Computed values

## Mo(N3)3 (110) surface (space group Pm-3m)
GGA-PBEsol results
vacuum work function: 4.90 eV

## W4Si (231) surface (space group I4/m)
r²SCAN results
vacuum work function: 4.50 eV

## Ce6Fe2Ga (31-1) surface (space group C2/m)
r²SCAN results
vacuum work function: 3.00 eV

## BaIn2Ge6As2 (10-10) surface (space group P63/mmc)
r²SCAN results
vacuum work function: 3.69 eV

## InSn3Sb (105) surface (space group Imma)
r2SCAN+rVV10 results
vacuum work function: 4.49 eV

## FePd2Ga7 (110) surface (space group I4/mmm)
r²SCAN results
vacuum work function: 4.20 eV

## Pd2Si (space group P-62m), (20-21) surface
r²SCAN results
vacuum work function: 4.76 eV
experimental value: Pd2Si (P-62m): work function 5.1 eV

## FePd (010) surface (space group P21/m)
r²SCAN results
vacuum work function: 4.54 eV

## Nb6BiSb (110) surface (space group Fmmm)
r²SCAN results
vacuum work function: 4.08 eV

## MgAu (111) surface (space group P42/mmc)
r²SCAN results
vacuum work function: 3.95 eV

## Co5Ni (01-12) surface (space group P-3m1)
r²SCAN results
vacuum work function: 4.85 eV

## Be3SiB2 (100) surface (space group Pnma)
r²SCAN results
vacuum work function: 4.89 eV

## TaNiB (space group Cmcm), (111) surface, no spin
r²SCAN results
vacuum work function: 4.63 eV

## TaReC (110) surface (space group P4/nmm)
r²SCAN results
vacuum work function: 4.35 eV

## Lu2Fe9Ga (11-20) surface (space group P-6m2)
r²SCAN results
vacuum work function: 3.80 eV

## Ba2Sr3Si7 (30-32) surface (space group P-62m)
r²SCAN results
vacuum work function: 2.89 eV

## V3B4 (015) surface (space group Immm)
r²SCAN results
vacuum work function: 4.73 eV

## Mn3SnB (110) surface (space group Pm-3m)
r²SCAN results
vacuum work function: 3.52 eV

## TiCr3Al2 (space group P-3m1), (0001) surface
r²SCAN results
vacuum work function: 3.56 eV

## Mn2SiN3 (310) surface (space group Cmc21)
r²SCAN results
vacuum work function: 3.83 eV

## SmGdCrNiSi4 (112) surface (space group Pmmn)
r²SCAN results
vacuum work function: 3.82 eV

## Sc3CoC4 (112) surface (space group Immm)
r²SCAN results
vacuum work function: 3.32 eV

## TcO2 (101) surface (space group P42/mnm)
r²SCAN results
vacuum work function: 4.67 eV

## MnRhB (101) surface (space group Pnma)
r²SCAN results
vacuum work function: 4.19 eV